Simulation summary

According to optB88-vdW//rev-vdW-DF2, cyclo[C(CH2CH3)CH2CH2CH2CH2CH] adsorbed on Mo(110) (remark: the same calculation in rev-vdW-DF2 missed its lab check on binding energies) has a harmonic Gibbs free energy of adsorption at 10 Pa and 200 °C of -0.20 eV, a harmonic Gibbs free energy of adsorption at 10 Pa and 300 °C of 0.09 eV and a harmonic Gibbs free energy of adsorption at 10 Pa and 400 °C of 0.38 eV. At the r2SCAN+rVV10 level, lone magnesium atom on a free-standing one-layer 1T-HfS2 membrane with one missing S atom in the top face (where it lands from above) (remark: the spin state depends on the k-mesh) shows a local magnetic moment on the Mg atom from Hirshfeld partitioning of 0.01 μ_B and a spin moment of the whole cell (N↑ − N↓) of 2 μ_B.